Simulation summary

reaction NO* → N* + O* on N-terminated ε-TaN(10-11); r2SCAN+rVV10//rev-vdW-DF2 (remark: not checked against measurements); ΔE of reaction with adsorbates at infinite separation -2.93 eV
unpassivated a-HfO₂ slab without adsorbates, reaction MoOCl4 → MoOCl3* + Cl*, 1.19 nm² of surface per supercell; rev-vdW-DF2//r2SCAN+rVV10 (remark: not checked against measurements; one patch of a glass that a learned potential made; other bonds change too); final-state energy with products adsorbed, relative to reactants at infinite separation -2.98 eV
a-Al₂O₃ with an OH site density of 7.2 sites/nm², reaction O-[C4H12NSi]* + MoO2Cl2 → O-MoOCl2(O[C4H12NSi])* at a full inhibitor layer of bis(dimethylamino)dimethylsilane (bound by SiMe2(NMe2)2 + H* → SiC4H12N* + C2H7N; 1.8 per nm²), less one molecule per cell,, 1.11 nm² of surface per supercell; rev-vdW-DF2//r2SCAN+rVV10 (remark: not checked against measurements; one patch of a glass that a learned potential made; other bonds change too; the slab has a lower form); final-state energy with products adsorbed, relative to reactants at infinite separation -0.87 eV
H-covered Si(001)-2×1, strained by +3.0% in its plane, reaction SiH2(g) + H* → SiH3* (insertion in a surface bond) at a surface Si atom, 2.51 nm² cell; ωB97M-V//r2SCAN+rVV10 (remark: not checked against measurements; a structure isn't fully relaxed); reaction energy from separated reactants to product -2.68 eV